DFT results

hydroxylated monoclinic HfO2(-111), with 2.3 terminal OH and 2.3 bridging OH per nm², S atom (bonded to C, and to Hf of the surface) of intact adsorbed COS, coverage 0.76 per nm²
functional: r2SCAN ΔSCF on r2SCAN+rVV10 geometries
remark: not checked against measurements; at best metastable, as a reacted form is lower
S 2p3/2 core-level shift (CLS) from the line of S bound to C in gas-phase COS: -3.47 eV
ΔBE_initial(S 2p3/2) vs. S bonded to C in COS(g): -1.31 eV
core-hole screening part of the S 2p3/2 CLS relative to S bonded to C in an isolated COS molecule: -2.16 eV

SiO2(101) (α-cristobalite, single SiOH: 4.9 nm⁻²), S atom (in CoHS; bonded to H and Co; accepting an H bond from O) of the adsorbed product of the step O-Co(C5H5)* + H2S → O-Co(SH)* + CpH (earlier: CoCp2 binds at O-H and loses Cp as CpH), coverage 0.61 per nm²
functional: PBEsol ΔSCF on r2SCAN+rVV10 geometries
remark: not checked against measurements; the product may have lower forms
shift in S 2p3/2 core ionisation energy relative to sulfur attached to 2 H in H2S gas: -2.27 eV

amorphous Si2N2O surface bearing 1.7 NH2, 3.4 OH and 3.4 NH nm⁻², S atom (in CH3O3S, which has no bond to the surface; bonded to 3 O and C; accepting an H bond from N) of reacted MeSO3H (split into CH3O3S (with no bond to the surface) and H (on N)), coverage 0.85 per nm²
functional: PBEsol ΔSCF on r2SCAN+rVV10 geometries
remark: not checked against measurements; one small patch, and a learned potential made the glass; the surface is metastable, as it has a lower form; other products may be lower
S 2p3/2 binding energy shift with respect to S bound to 3 O and one C in gaseous methanesulfonic acid: -2.37 eV

clean GaN(10-10) slab, S atom (in F3S; bonded to 3 F, and to N of the surface) of reacted SF6 (split into F3S (on N), F (on N) and 2 × F (on Ga)), coverage 1.01 per nm²
functional: PBEsol ΔSCF on r2SCAN+rVV10 geometries
remark: not checked against measurements; other products may be lower; less sure, as electrons probably drifted into a level that the hole pulls down
shift in S 2p3/2 core ionisation energy relative to sulfur attached to 6 F in SF6 gas: -6.80 eV

clean diamond(100)-(2×1) surface with symmetric dimers, S atom (in C2H5S; bonded to C, and to C of the surface) of reacted EtSH (split into C2H5S (on C) and H (on C)), coverage 0.99 per nm²
functional: r2SCAN ΔSCF on r2SCAN+rVV10 geometries
remark: not checked against measurements; other products may be lower
ΔBE(S 2p3/2) vs. S bonded to H and C in EtSH(g): -1.07 eV
initial-state part of the S 2p3/2 shift (relative to S bonded to H and C in gaseous EtSH): 1.09 eV
final-state (screening) part of the S 2p3/2 shift (relative to S bonded to H and C in gaseous EtSH): -2.16 eV

clean amorphous Al2O3 surface, S atom (in C2H5S; bonded to C, and to Al of the surface) of reacted EtSH (split into C2H5S (on Al) and H (on O)), coverage 0.90 per nm²
functional: HSE06 ΔSCF on r2SCAN+rVV10 geometries
remark: not checked against measurements; one small patch, and a learned potential made the glass; other products may be lower
ΔBE(S 2p3/2) vs. S bonded to H and C in EtSH(g): -2.18 eV